* titanium aluminum oxide (Ti3Al2O) [P4132]: r2SCAN electron–phonon coupling constant times mean square phonon energy (r2SCAN, including any spin–orbit correction) 376 meV², ω_log (r2SCAN, with any SOC correction) 30.7 meV
* intermetallic Y4RhAl12 [Im-3m]: r2SCAN electron–phonon coupling constant times mean square phonon energy (r2SCAN, including any spin–orbit correction) 158 meV², ω_log (r2SCAN, with any SOC correction) 22.7 meV
* Sc4Te4Se [C2/m]: Eliashberg theory (on r²SCAN's linear response, with PBEsol's spin-orbit correction) electron–phonon coupling constant times mean square phonon energy (r2SCAN, including any spin–orbit correction) 110 meV², ω_log (r2SCAN, with any SOC correction) 14.5 meV
* L12 Ir3Ti [Pm-3m]: Eliashberg theory (on r²SCAN's linear response, with PBEsol's spin-orbit correction) electron–phonon coupling constant times mean square phonon energy (r2SCAN, including any spin–orbit correction) 161 meV², ω_log (r2SCAN, with any SOC correction) 17.6 meV
* indium telluride (In5Te6) [C2/m]: Eliashberg theory (on r²SCAN's linear response, with PBEsol's spin-orbit correction) electron–phonon coupling constant times mean square phonon energy (r2SCAN, including any spin–orbit correction) 47 meV², ω_log (r2SCAN, with any SOC correction) 8.8 meV
* intermetallic ScRh3Ga2 [Cmmm]: r2SCAN electron–phonon coupling constant times mean square phonon energy (r2SCAN, including any spin–orbit correction) 74 meV², ω_log (r2SCAN, with any SOC correction) 9.9 meV
* intermetallic TaNb5Sn2 [P4/mmm]: Eliashberg theory (on r²SCAN's linear response, with PBEsol's spin-orbit correction) electron–phonon coupling constant times mean square phonon energy (r2SCAN, including any spin–orbit correction) 150 meV², ω_log (r2SCAN, with any SOC correction) 16.5 meV
* intermetallic RbTi3Bi5 [P6/mmm]: Eliashberg theory (on r²SCAN's linear response, with PBEsol's spin-orbit correction) electron–phonon coupling constant times mean square phonon energy (r2SCAN, including any spin–orbit correction) 135 meV², ω_log (r2SCAN, with any SOC correction) 11.7 meV
* intermetallic NiSn3 [P63/m]: Eliashberg theory (on r²SCAN's linear response, with PBEsol's spin-orbit correction) electron–phonon coupling constant times mean square phonon energy (r2SCAN, including any spin–orbit correction) 66 meV², ω_log (r2SCAN, with any SOC correction) 8.7 meV
* nickel silicide (Ni5Si3) [P63/mcm]: r2SCAN electron–phonon coupling constant times mean square phonon energy (r2SCAN, including any spin–orbit correction) 150 meV², ωln 16.4 meV